Calculated properties

compound, symmetry, theory, remark, net magnetic moment μ [μB/atom]
GdRuAl4Ge2, R-3m, DFT-r2SCAN, the magnetic order is undecided, 0.0
HfZr3C3N, R3m, DFT-r2SCAN, -, 0.0
double perovskite La2MgZrO6, -, DFT-PBE, -, 0.0
Fe3Co4Ga, R-3m, DFT-r2SCAN, -, 1.9
Cs2KTaS4, I-42m, DFT-PBE, -, 0.0
YPtP, No. 194, DFT-HSE06, -, 0.0
Rb2CoPdF6, No. 12, r²SCAN+U, -, 0.0
IrTeCl, No. 186, r²SCAN+rVV10, -, 0.0